With HISS, we obtain for the (11-20) surface of Fe2Co3Pd3 (space group P3m1) (6.6 Å film) a net spin moment of 1.71 μ_B/atom.
Calculations on the (101) face of tetragonal ZnRaPF (space group #129) (film thickness 7.6 Å) with HSEsol+SOC yield a calculated minimum vertical band gap of 1.784 eV.
Calculations on a 2D sheet of PtSn₂S₄Se₂ with HSE12 (remark: doubtful) yield an electron affinity of 4.42 eV.
With HSE06, we obtain for orthorhombic Pb₂SnTeO₄Br₂ (space group #38) a formation energy from the elements of -1.11 eV/atom.